Calculated properties

Sc(MeCp)3 adsorbed on Al/Sc-terminated Al3Sc(111) precovered with 2.0 (MeCp) per nm², simulation cell of 2.03 nm² in the surface plane; rev-vdW-DF2 (remark: the surface itself rearranges); nearest surface Sc distance from adsorbate C 2.48 Å; longest Sc-C bond length in the adsorbate 2.60 Å; d_max(C-C) within the adsorbate 1.50 Å
C2H6 surface species on ScSi(010) with Sc and Si in the topmost layer (axis lengths c < a < b); rev-vdW-DF2; nearest surface Sc distance from adsorbate C 2.80 Å; longest C-H bond length in the adsorbate 1.11 Å; intra-adsorbate C–C bond length 1.52 Å